Computed values

Task: estimate the DFT-r2SCAN result for TaMnCo (space group Imma).
Answer: ΔEf -0.14 eV per atom

Q: What does DFT-r2SCAN give for Al2Pd5Y (space group No. 139)?
A: The ΔEf is -0.96 eV per atom.

Q: What does DFT-r2SCAN give for BaZn (space group Pm-3m)?
A: The ΔEf is -0.16 eV per atom.

Q: What does DFT-r2SCAN give for LaPd4Si4Y (space group No. 123)?
A: The ΔEf is -0.96 eV per atom.

Q: What does r2SCAN+rVV10 give for AsSe3TlZn (space group No. 11)?
A: The ΔEf is -0.41 eV per atom.

Q: What does DFT-r2SCAN give for CuPZr (space group No. 139)?
A: The ΔEf is -0.94 eV per atom.

Task: estimate the DFT-r2SCAN result for CoNi8Rh4 (space group No. 12).
Answer: ΔEf 0.00 eV per atom

Q: What does r2SCAN+U give for Mn2Na2NiO6 (space group No. 12)?
A: The ΔEf is -1.86 eV per atom.

Task: estimate the r2SCAN+rVV10 result for AsBaRu (space group No. 129).
Answer: ΔEf -0.76 eV per atom

Task: estimate the DFT-r2SCAN result for CaCuO4Pt (space group No. 15).
Answer: ΔEf -1.45 eV per atom

Task: estimate the DFT-r2SCAN result for NbPd2Ti (space group No. 123).
Answer: ΔEf -0.38 eV per atom

Q: What does r2SCAN+U give for CrO4Sr2 (space group No. 62)?
A: The ΔEf is -2.77 eV per atom.